Calculated properties

amorphous 3:2:1 indium-gallium-zinc oxide, Zn atom (bonded to 4 O; 3.60 Å from the defect) at an O vacancy (charge 0; the missing O was bonded to 1 In, 1 Ga and 1 Zn; nearest metals Zn at 1.5 Å, Ga at 1.7 Å, In at 2.5 Å, In at 3.1 Å and Ga at 3.4 Å)
functional: LAK on r2SCAN geometries
remark: such values missed their lab check; a learned potential made the glass
⁶⁷Zn quadrupolar coupling constant C_Q: 24.6 MHz

amorphous In-Zn mixed oxide with a molar In-to-Zn ratio of 1:2, Zn atom (bonded to 4 O at 1.90 to 2.03 Å), no defects, quench #6
functional: r2SCAN with semicore states
remark: such values missed their lab check; a learned potential made the glass
⁶⁷Zn quadrupolar coupling constant C_Q: 19.7 MHz

amorphous In-Zn mixed oxide with a molar In-to-Zn ratio of 2:1, Zn atom (bonded to 4 O at 1.90 to 2.11 Å), no defects, quench #7
functional: LAK on r2SCAN geometries
remark: such values missed their lab check; a learned potential made the glass; the sign means little, as η is near 1
⁶⁷Zn quadrupolar coupling constant C_Q: 22.7 MHz

amorphous In-Ga-Zn oxide (In:Ga:Zn = 3:1:2), Zn atom (bonded to 5 O; 3.92 Å from the defect) at an O vacancy (charge +2; the missing O was bonded to 2 In and 1 Zn; nearest metals Zn at 2.2 Å, In at 2.6 Å, In at 2.6 Å, Zn at 2.9 Å and In at 3.1 Å)
functional: HSE06 on r2SCAN geometries
remark: such values missed their lab check; a learned potential made the glass
⁶⁷Zn quadrupolar coupling constant C_Q: 16.2 MHz